PBE0-D3(BJ) on r2SCAN+rVV10 geometries gives the reaction Al-O + H2 → Al-H + H-O of one molecule with one Al-O bond in amorphous Al3O3N (at one 1.9 Å bond picked for a low transition state, with the attacked Al bonded to 5 O, and the leaving O to 3 Al at angles of 122° and 145° to the bond) (remark: a learned potential made the glass) a calculated electronic gap of the cell at k = 0 before the gas molecule enters of 5.35 eV. r2SCAN ΔSCF on r2SCAN+rVV10 geometries gives a Cl atom (bonded to Si; accepting 2 H bonds from N; one of 2 alike) of intact adsorbed SiCl4 on AlN(10-10), with one NH2 on each top Al and one H on each top N (coverage 1.08 per nm²) (remark: not checked against measurements) a chemical shift ΔE_b of the chlorine 2p3/2 binding energy relative to chlorine bonded to silicon in SiCl₄ vapour of -4.27 eV, a ΔBE_initial(Cl 2p3/2) vs. Cl bonded to Si in SiCl₄(g) of -2.84 eV and a final-state relaxation contribution to the Cl 2p3/2 chemical shift from chlorine bonded to silicon in the free SiCl₄ molecule of -1.43 eV. rev-vdW-DF2 predicts that the reaction Co(Me-amd)2* → Co(CH3NC(CH2)NCH3)(Me-amd)* + H* on Si-terminated CoSi2(111) precovered with 6.1 Co per nm² (1.49 nm² cell, Me-amd: N,N'-dimethylacetamidinate) (remark: this method missed its lab check on clean surfaces' barriers; the program warned about an electronic state; the clean surface was searched harder than the layer; it binds differently on the clean surface) has a TS energy shift, covered minus clean surface, gas-referenced of -0.11 eV. r2SCAN molecular dynamics gives the recoil ejection of Pt from the surface of pristine Pt(110) (outermost Pt atom (7 Pt–Pt bonds to the surface) given a recoil energy of 6.973 eV along the outward normal, 0.87 nm² cell, 0 K, single trajectory) a normal component of the Pt kinetic energy after 22.17 fs of 6.10 eV, a normal component of the Pt kinetic energy after 41.23 fs of 4.95 eV, a normal component of the Pt kinetic energy after 67.28 fs of 3.59 eV, a normal component of the Pt kinetic energy after 98.28 fs of 2.45 eV, a normal component of the Pt kinetic energy after 128.06 fs of 1.69 eV and a normal component of the Pt kinetic energy after 176.06 fs of 0.95 eV. PBEsol on HSE06 geometries predicts that Al on Si's site next to vanadium (V, which isn't a vacancy) on Si's site in 4H-SiC (space group P63mc) (4H polytype, charge -1, spin 1/2, on the hexagonal site of Si and the quasi-cubic site of Si, about Cs symmetry, nucleus: C with 3 Si at 1.86 to 1.88 Å and 1 V at 1.98 Å, 1.98 Å from the atom with the most spin) has a ¹³C isotropic hyperfine parameter a_iso of -14.5 MHz, an anisotropic ¹³C HFC A_aniso (A∥ = A_iso + 2A_aniso) of -0.99 MHz and an integrated spin magnetization in the atom's Voronoi volume of 0.002 electrons. r2SCAN with HSE06 band edges predicts that a Mn-on-Hf substitution (Mn_Hf) in HfZrO₄ (space group P1̄) (ordered alloy) (remark: the carriers may be the host's own; a charge may not be stable; a further charge may be stable; this method missed its lab check) has a most positive stable charge of 2 e. HSE06 ΔSCF gives a Hf atom (bonded to 5 O at 2.00 to 2.13 Å and 1 F at 2.35 Å; bonded to the added F; 3.3 Å into the amorphous HfO2 from the interface) at an O vacancy with added F (charge +1; 2.3 Å into the amorphous HfO2 from the interface) in a stack of amorphous HfO₂/amorphous In₂O₃ heterostructure (remark: atoms' shifts narrowly missed their lab check; one small model of the interface; the frozen core made Hf's shifts 21% too large in test molecules) an E_B − ⟨E_B⟩ for Hf 4f (average taken inside the amorphous HfO₂ without the defect) of 0.01 eV. LDA predicts that polar Pca2₁ Hf₀.₅Zr₀.₅O₂ with cation-site fractions of 6.25% Al and 3.12% W (0 GPa, one Zr₁₅Hf₁₄Al₂WO₆₄ quasirandom supercell, spatially uniform +P to −P switching, cross-plane oxygen motion through Pbcm) (remark: the same calculation in r2SCAN+rVV10 missed its lab check; real films switch at far lower fields) has an intrinsic coercive field from the maximum slope of the switching path, forward of 15.2 MV/cm and a backward intrinsic coercive field (maximum-slope estimate from the switching path) of 14.5 MV/cm. PBEsol on HSE06 geometries predicts that a Ru-on-Al substitution (Ru_Al) in corundum (Al₂O₃) (charge +1, spin 1, about C1 symmetry, nucleus: O with 3 Al at 1.85 to 2.00 Å and 1 Ru at 1.96 Å, 1.96 Å from the atom with the most spin) has a ¹⁷O hyperfine coupling (A_xx + A_yy + A_zz)/3 of -2.46 MHz, an anisotropic ¹⁷O hyperfine coupling constant b (A∥ = a + 2b) of -7.15 MHz, a ¹⁷O nuclear quadrupole coupling e²Qq/h of -3.39 MHz and an integrated spin magnetization in the atom's Voronoi volume of 0.085 electrons. r2SCAN+rVV10 gives the reaction Ta-O + CH3OH → Ta-OCH3 + H-O of one molecule with one Ta-O bond in amorphous Ta2O5 (at one 2.11 Å bond picked as typical, with the attacked Ta bonded to 6 O, and the leaving O to 3 Ta at angles of 104° and 127° to the bond, before the molecule comes) (remark: a learned potential made the glass) a Bader charge on Ta at the site of attack of 2.95 e and a net atomic charge of the leaving O from Bader analysis of -1.26 e. HSE06 on r2SCAN geometries predicts that an O atom (bonded to 4 In; 3.96 Å from the defect) at interstitial H (charge -1; as a hydroxyl; nearest metals Zn at 2.4 Å, In at 2.5 Å, Zn at 2.7 Å, In at 2.8 Å and In at 3.0 Å) in amorphous In-Ga-Zn oxide (In:Ga:Zn = 4:1:1) (remark: such values missed their lab check; a learned potential made the glass; it may ionize in a larger cell; metals trap two of the electrons, and in HSE06 such forms are almost never as stable as charge +1) has a C_Q (e²qQ/h) of ¹⁷O of -3.01 MHz. r2SCAN+rVV10//rev-vdW-DF2 predicts that the reaction IrF6* + H* → IrF5* + HF* on Si-terminated IrSi(011) (axes b < a < c) precovered with 10.2 H per nm² (slab area 1.57 × 10⁻¹⁴ cm² per cell) (remark: the same calculation in rev-vdW-DF2 missed its lab check on clean surfaces' barriers; the barrier may be too low, as DFT didn't follow the whole path; DFT didn't follow the whole path; further bonds break past the saddle) has a ΔE‡ from the separately adsorbed reactants of 1.86 eV. r²SCAN gives Re impurity in trigonal V₂N (space group P3̄1m) (chemical potentials bounded by the elemental phases or spontaneous vacancy formation, competing compounds not considered) (remark: this method missed its lab check) an activation energy for V-vacancy-mediated diffusion at equilibrium under V-rich conditions, referenced to the most stable site of 5.73 eV and an activation energy for V-vacancy-mediated diffusion at equilibrium under N-rich conditions, referenced to the most stable site of 4.09 eV. LAK on r2SCAN geometries predicts that an O atom (bonded to 3 In at 2.15 to 2.29 Å) in amorphous In-Ga-O with In:Ga = 1:1 (defect-free, melt-quenched sample 8) (remark: such values missed their lab check; a learned potential made the glass) has a C_Q (e²qQ/h) of ¹⁷O of 3.34 MHz. rev-vdW-DF2 gives the reaction Sc(CH3C(O)CHC(CH2)O)* → Sc* + CH3C(O)CHC(CH2)O* on Sc/Si-terminated ScSi(010) (axes c < a < b) (remark: the saddle has no imaginary mode on a rigid slab) a d(Sc–O) at the transition state for the bond being cleaved of 4.19 Å, a Bader charge on the adsorbate in the transition state (net) of -1.07 e and a change in forward activation energy on including zero-point energy of 0.04 eV. r2SCAN+rVV10//rev-vdW-DF2 predicts that atomic Ru adsorbed on Ru/Si-terminated CsCl-type RuSi(110) precovered with 4.1 F per nm² (slab area 0.97 × 10⁻¹⁴ cm² per cell) (remark: the same calculation in rev-vdW-DF2 missed its lab check on clean surfaces; the surface itself rearranges) has an E_f vs. bulk Ru of 1.65 eV and an adsorption energy difference from the bare surface (positive if weaker) of -0.01 eV.